Calculated properties

Crystal	Symmetry	System	Theory	Remark	Density of states within about 0.4 eV of the Fermi level [states/eV per atom]
TiMoS3Se	P3m1, trigonal	neutral Se monovacancy, calculated in a cell of 24 atoms	PBE+D3(BJ)	doubtful: the average over energy may be far from the value at the Fermi level itself, and can even change the other way	0.262
NbS2	-	neutral S vacancy in a sheet, 36-atom cell	r²SCAN	doubtful	0.514